Crystal & Symmetry & Case & Functional & Remark & Result \\
\hline
Ge2Sb4SeTe7 & Pm & Bi substituting for Sb (site 3 of 4), 1 in 8 & LDA & - & computed energy of the lowest unoccupied state relative to the highest occupied state 0.145 eV \\
W$_{2}$MoCo$_{3}$ & Pmm2 & - & HSE12s & doubtful: the cells may be in different spin or electronic states, so their differences needn't come from the stated change & density of states within about 0.4 eV of the Fermi energy 0.644 states/eV per atom \\
HfTiCrSi$_{2}$ & Cmmm & - & SevenNet-0 (machine-learned potential) & doubtful: it relaxed to a cell whose proportions differ from the given one's by over 8% & K$_{0}$ 166 GPa \\
TaRhAl$_{2}$ & P4/mmm & - & PBEsol & - & density of states within about 0.4 eV of the Fermi energy 0.332 states/eV per atom \\
ordered Ga$_{0.5}$Al$_{0.5}$As$_{0.25}$Sb$_{0.75}$ & Cm & neutral Ga interstitial, relative to the pure elements, supercell of 48 atoms & r2SCAN+D3(BJ) & doubtful: it includes the strain energy of another functional's geometry & energy of formation 1.8 eV \\
EuCrO3 & Pnma & (100) surface, 8.1 Å film & PBEsol & not the ground state & density of states within about 0.2 eV of the Fermi energy 1.195 states/eV per atom; spin polarization around the Fermi energy 100 %; highest spin magnetic moment among all atomic sites 6.377 μ_B \\
Cs$_{2}$SnCl$_{3}$Br(100) surface & I4mm & 13.7 Å thick film & HSE06 & - & valence band maximum below the vacuum level 4.9 eV \\
AgAuSn & F-43m & (110) surface, 11.3 Å film & SevenNet-l3i5 (machine-learned potential) & - & surface energy γ 0.5 J m⁻² \\
ordered Mg$_{0.25}$Cd$_{0.25}$Zn$_{0.5}$Te(11-20) surface & R3m & 4.4 Å thick film & HSE06 & - & surface energy γ 0.2 J m⁻² \\
PdCu$_{4}$In & F-43m & neutral Pd-on-In antisite defect, relative to the pure elements, supercell of 24 atoms & OFR2 & doubtful: it includes the strain energy of another functional's geometry & energy of formation 0.4 eV \\
Ca6HfS8 & Fm-3m & - & WC & - & computed energy gap 2.2 eV \\
SrAg$_{2}$Al$_{2}$(100) surface & I4/mmm & 8.7 Å thick film & PBEsol & - & surface energy γ 1.0 J m⁻² \\
Ca6Mg5Al & C2/m & - & optB88-vdW & - & density of states within about 0.4 eV of the Fermi energy 0.709 states/eV per atom \\
In4AlSb5 & I-4m2 & (100) surface, 9.1 Å film & r²SCAN & - & surface energy γ 0.5 J m⁻² \\
Ru2CuCo2 & Cm & - & GAM & - & density of states within about 0.4 eV of the Fermi energy 1.223 states/eV per atom; spin polarization around the Fermi energy -17.18 %; highest spin magnetic moment among all atomic sites 1.819 μ_B \\
ordered W$_{0.4}$Mo$_{0.6}$S$_{0.4}$Se$_{1.6}$ & Cm & free-standing 2D crystal, 2 layers thick & HSE06+D3(BJ) & - & conduction-band effective mass 0.43 m_e \\
VNiGe & Pnma & (110) surface, 4.6 Å film & HSE06 & doubtful: it includes the strain energy of another functional's geometry & surface energy γ 1.8 J m⁻² \\
Ra$_{2}$FeTaO$_{6}$ & Fm-3m & neutral vacancy on the O sublattice, supercell size: 40 atoms & r²SCAN & not the ground state & average nearest-neighbor outward relaxation at the defect site 0.064 Å; max. displacement of host atoms 0.165 Å \\
Ag3O4 & - & (010) film, about 9 Å thick, with S for the outermost O & BLYP & - & work function 5.5 eV \\
Ca2Pt2Sn & C2/m & As substituting for Sn, 1 in 6 & HSE06 & - & density of states within about 0.4 eV of the Fermi energy 0.334 states/eV per atom \\
Y2ZnGa3 & P3m1 & neutral Ga vacancy (site 1 of 3), 24-atom cell & r²SCAN & - & average nearest-neighbor outward relaxation at the defect site -0.151 Å; max. displacement of host atoms 0.157 Å \\
VAl12 & Im-3 & Ge substituting for Al, 1 in 24 & HSE12s+SOC & - & density of states within about 0.4 eV of the Fermi energy 0.362 states/eV per atom \\
MnVP$_{2}$O$_{8}$F$_{2}$ & P-1 & neutral O interstitial, relative to the pure elements, supercell of 28 atoms & PBEsol & - & energy of formation 1.8 eV \\
KMo$_{2}$O$_{2}$Cl$_{7}$ & C2/c & substitutional Se impurity at the Cl site (site 4 of 4), 1 out of 14 & r²SCAN & - & energy of substitution 1.7 eV \\
scandium oxide bromide (ScOBr) & - & substitutional Ti impurity at the Sc site in a sheet, 1 out of 8 & r²SCAN & - & energy of substitution 2.1 eV \\
SrYAl$_{4}$ & F-43m & neutral Sr interstitial, supercell size: 24 atoms & MS1 & - & density of states within about 0.4 eV of the Fermi energy 0.412 states/eV per atom \\
HfSn$_{4}$S$_{9}$Se & Cm & free-standing 2D crystal, 1L & HSE06+D3(BJ) & doubtful: it includes the strain energy of another functional's geometry & formation enthalpy -0.7 eV atom⁻¹ \\
SrNi$_{2}$In$_{2}$ & C2/m & - & MACE-MPA-0 (machine-learned potential) & - & polycrystalline shear modulus in the Voigt-Reuss-Hill approximation 25.34 GPa; Hill-averaged Young's modulus 63.74 GPa; Voigt-Reuss-Hill Poisson ratio ν$_{VRH}$ 0.258; aggregate compressional wave velocity V$_{P}$ 3.461 km/s; shear sound speed (polycrystalline) 1.977 km/s; Debye temperature Θ$_{D}$ from the average sound velocity 232.5 K \\
pyrite-type plumbic oxide & - & substitutional Ir impurity at the Pb site, 1 out of 8 & BEEF-vdW & doubtful: the moment doesn't fit the electron count, so bands are partly filled on this k-mesh & total spin magnetic moment of the cell 1.469 μ_B; highest spin magnetic moment among all atomic sites 0.842 μ_B \\
Sc$_{2}$Zr$_{3}$C$_{4}$ & C2/m & - & PBEsol & - & density of states within about 0.2 eV of the Fermi energy 0.443 states/eV per atom; polycrystalline shear modulus in the Voigt-Reuss-Hill approximation 116.2 GPa; Hill-averaged Young's modulus 280.7 GPa; Voigt-Reuss-Hill Poisson ratio ν$_{VRH}$ 0.208; aggregate compressional wave velocity V$_{P}$ 7.670 km/s; shear sound speed (polycrystalline) 4.656 km/s \\
WSTe & P6$_{3}$mc & free-standing 2D crystal, 4 layers thick & PET-OMat-S+D3(BJ) (machine-learned potential) & - & cleavage energy E$_{cl}$ 0.7 J m⁻² \\
NiCu$_{2}$Al$_{2}$ & - & (010)-oriented slab, approximately 7 Å in thickness, {001}-oriented with respect to the parent tetragonal axes & PBEsol & - & work function 4.5 eV \\